Computed values

With r2SCAN meta-GGA, we obtain for WHf$_2$C$_2$N (No. 44) a density of states within about 0.2 eV of the Fermi energy of 0.298 states/eV per atom.
Calculations on Ni$_2$Mn$_3$Cr (No. 38) (at 12 GPa) with DFT-LDA yield a density of states within about 0.2 eV of the Fermi energy of 1.239 states/eV per atom.
Calculations on Li$_4$SrP$_2$ (No. 65) with rev-vdW-DF2 yield a density of states within about 0.2 eV of the Fermi energy of 0.113 states/eV per atom.
With r2SCAN meta-GGA, we obtain for Sc$_2$MgGe$_2$ (No. 127) a density of states within about 0.2 eV of the Fermi energy of 0.282 states/eV per atom.
Calculations on U$_2$NBiS$_2$ (No. 115) with rVV10 yield a density of states within about 0.2 eV of the Fermi energy of 1.547 states/eV per atom, a spin polarisation near the Fermi level of 77.82 % and a largest local spin magnetic moment μ$_{spin}$ of 2.211 Bohr magnetons.
Calculations on oP10-iron tetraboride (-3% biaxial strain in the (001) plane) with r²SCAN+rVV10 yield a density of states within about 0.2 eV of the Fermi energy of 0.306 states/eV per atom.
Calculations on MgLa2Cu3Al4 (P-4m2) (-2.4% biaxial strain in the (100) plane) with DFT (PBEsol) yield a density of states within about 0.2 eV of the Fermi energy of 0.651 states/eV per atom, a total energy per atom referenced to zero strain of 8.224 meV per atom and a mean in-plane stress (negative in compression) of -3.333 GPa.
Calculations on cubic niobium-tin (+1% biaxial strain in the (001) plane) with r2SCAN meta-GGA yield a density of states within about 0.2 eV of the Fermi energy of 1.252 states/eV per atom and a mean in-plane stress (negative in compression) of 1.673 GPa.
With DFT-LDA, we obtain for V2AlC MAX phase (P63/mmc) (-2.4% biaxial strain in the (11-20) plane, other dimensions held) a density of states within about 0.2 eV of the Fermi energy of 0.522 states/eV per atom.
With r2SCAN meta-GGA, we obtain for Mo$_3$Hf$_2$N$_4$ (No. 164) a density of states within about 0.2 eV of the Fermi energy of 0.424 states/eV per atom.
With r2SCAN meta-GGA, we obtain for CdBa$_5$ (No. 12) a density of states within about 0.2 eV of the Fermi energy of 1.240 states/eV per atom, a shear modulus (VRH average) of 6.64 GPa, a modulus of elasticity (Hill average) of 16.27 GPa, a ν$_{VRH}$ of 0.225, an aggregate compressional wave velocity V$_P$ of 2.178 km s⁻¹ and a S-wave velocity of the polycrystalline material of 1.298 km s⁻¹.
With EV93, we obtain for Ti3InO (Cmcm) a density of states within about 0.2 eV of the Fermi energy of 0.593 states/eV per atom.